Simulation summary

hybrid DFT (HSE06) predicts that a neutral magnesium-site vacancy (site 3 of 3) in Mg5RhCu4 (space group P4/mmm) (relative to the pure elements, supercell of 40 atoms) (remark: doubtful: it includes the strain energy of another functional's geometry) has a formation energy of 2.50 eV.
DFT (LDA) predicts that a neutral Al vacancy (3-fold site) in Ba4CaAl5Sn (space group P-6m2) (33-atom cell, from the pure elements) (remark: doubtful: it includes the strain energy of another functional's geometry) has a formation energy of 1.28 eV.
DFT (r2SCAN) predicts that a neutral oxygen-site vacancy (next to 2 Ca, 2 Mg and 2 Zn) in CaMg6ZnO8 (space group P4/mmm) (relative to the pure elements, supercell of 32 atoms) has a formation energy of 5.80 eV.
DFT (r2SCAN) predicts that a neutral nickel-site vacancy (site 1 of 4) in LaY3Ni8 (space group Cm) (relative to the pure elements, supercell of 36 atoms) has a formation energy of 1.52 eV.
DFT (r2SCAN) gives a neutral interstitial oxygen atom in In7GaSe6S2 (space group Pm) (relative to the pure elements, supercell of 32 atoms) (remark: doubtful: it includes the strain energy of another functional's geometry) a formation energy of -2.28 eV.
DFT (LDA) predicts that a neutral strontium-site vacancy in Sr2Zn3Ga5 (space group P-4m2) (relative to the pure elements, supercell of 30 atoms) (remark: doubtful: it includes the strain energy of another functional's geometry) has a formation energy of 3.85 eV.
DFT (r2SCAN) gives a neutral hafnium-site vacancy (15-fold site) in Hf5Pt3 (space group I4/mcm) (in the hafnium-rich limit, using a cell of 32 atoms) a formation energy of 2.64 eV.
MACE-MPA-0 (machine-learned potential) predicts that a neutral carbon-site vacancy in AlMoCN (space group P3m1) (relative to the pure elements, supercell of 36 atoms) has a formation energy of 1.19 eV.
DFT-PBEsol predicts that a neutral platinum-site vacancy (site 1 of 2) in TaPt (space group Pmma) (in the tantalum-rich limit, using a cell of 24 atoms) has a formation energy of 2.34 eV.
r²SCAN+SOC gives a neutral selenium-site vacancy in Sc2Se (space group P-3m1) (in the selenium-rich limit, using a cell of 27 atoms) (remark: doubtful: it includes the strain energy of another functional's geometry) a formation energy of 4.34 eV.
N12 gives a neutral tellurium-site vacancy in Zr2SnSiTe2 (space group P-4m2) (relative to the pure elements, supercell of 24 atoms) a formation energy of 3.07 eV.
DFT (LDA) gives a neutral zinc-site vacancy (site 5 of 6) in Zn6Se5Te (space group Cm) (relative to the pure elements, supercell of 36 atoms) (remark: doubtful: it includes the strain energy of another functional's geometry) a formation energy of 3.10 eV.
DFT (LDA) predicts that a neutral Sb vacancy (3-fold site) in Sb2S2Se (space group C2/m) (30-atom cell, from the pure elements) (remark: doubtful: it includes the strain energy of another functional's geometry) has a formation energy of 2.76 eV.
r²SCAN+rVV10 gives a neutral platinum-site vacancy in Pt2Pd3Cu (space group P4/mmm) (relative to the pure elements, supercell of 54 atoms) (remark: doubtful: it includes the strain energy of another functional's geometry) a formation energy of 1.59 eV.
DFT-PBEsol predicts that a neutral Co vacancy in TiCoPtGa (space group R3m) (32-atom cell, from the pure elements) has a formation energy of 0.01 eV.
r²SCAN+rVV10 predicts that neutral antisite nickel on the tin sublattice (site 3 of 3) in Sr2PdNi3Sn4 (space group P-4m2) (relative to the pure elements, supercell of 30 atoms) has a formation energy of 2.11 eV.
DFT (r2SCAN) predicts that a neutral titanium-site vacancy in TiClI2 (space group Ama2) (relative to the pure elements, supercell of 32 atoms) (remark: doubtful: it includes the strain energy of another functional's geometry) has a formation energy of 2.35 eV.
r²SCAN+SOC predicts that a neutral carbon-site vacancy in Ti4AuGaC2 (space group P-6m2) (relative to the pure elements, supercell of 32 atoms) (remark: doubtful: it includes the strain energy of another functional's geometry) has a formation energy of 3.12 eV.
PET-OMat-S (machine-learned potential) predicts that a neutral aluminum-site vacancy (next to 1 P and 3 Sb) in GaAlPSb (space group P3m1) (relative to the pure elements, supercell of 48 atoms) has a formation energy of 1.97 eV.
SevenNet-l3i5 (machine-learned potential) predicts that a neutral interstitial hydrogen atom in BaScP2O8 (space group P-3m1) (relative to the pure elements, supercell of 36 atoms) has a formation energy of -2.41 eV.
TM gives a neutral palladium-site vacancy in MnPdP (space group P4/nmm) (relative to the pure elements, supercell of 24 atoms) (remark: doubtful: it includes the strain energy of another functional's geometry) a formation energy of 1.58 eV.
hybrid DFT (HSE06) predicts that neutral antisite palladium on the nickel sublattice in WPdNi2Ge2 (space group P4mm) (relative to the pure elements, supercell of 24 atoms) (remark: doubtful: it includes the strain energy of another functional's geometry) has a formation energy of 0.16 eV.
rev-vdW-DF2 gives a neutral Zn vacancy in Ba3Mg4Zn4 (space group I-42m) (33-atom cell, from the pure elements) (remark: doubtful: it includes the strain energy of another functional's geometry) a formation energy of 0.44 eV.
r²SCAN+rVV10 gives neutral antisite cobalt on the nitrogen sublattice in Y2CoNiB2N2 (space group P-4m2) (relative to the pure elements, supercell of 32 atoms) a formation energy of 5.97 eV.
DFT (r2SCAN) predicts that a neutral tantalum-site vacancy (site 3 of 3) in Hf2Ta3Mo3C8 (space group P1) (relative to the pure elements, supercell of 32 atoms) has a formation energy of 4.12 eV.
DFT (r2SCAN) gives neutral antisite titanium on the gallium sublattice in Ti2Ni2Ga (space group P4/mbm) (relative to the pure elements, supercell of 30 atoms) (remark: doubtful) a formation energy of 1.24 eV.
optB88-vdW predicts that a neutral tellurium-site vacancy (site 2 of 3) in Pt3PdTe8 (space group C2/m) (relative to the pure elements, supercell of 36 atoms) (remark: doubtful: it includes the strain energy of another functional's geometry) has a formation energy of 1.93 eV.
DFT-PBEsol gives neutral antisite copper on the cobalt sublattice in Ru2CoCu (space group P-6m2) (relative to the pure elements, supercell of 36 atoms) a formation energy of 0.86 eV.
DFT (r2SCAN) gives neutral antisite magnesium on the aluminum sublattice (4-fold site) in BaMgAl2Si (space group Imm2) (relative to the pure elements, supercell of 25 atoms) a formation energy of -0.11 eV.
hybrid DFT (HSE06) gives a neutral cobalt-site vacancy in Nb3Co (space group Pm-3n) (in the niobium-rich limit, using a cell of 32 atoms) (remark: doubtful: it includes the strain energy of another functional's geometry) a formation energy of 3.64 eV.
hybrid DFT (HSE06) predicts that a neutral Ag interstitial in KAgZrF6 (space group P312) (27-atom cell, from the pure elements) has a formation energy of 2.48 eV.
DFT (r2SCAN) gives a neutral carbon-site vacancy (site 3 of 3) in Zr2Ti3C5 (space group R-3m) (relative to the pure elements, supercell of 40 atoms) a formation energy of 1.13 eV.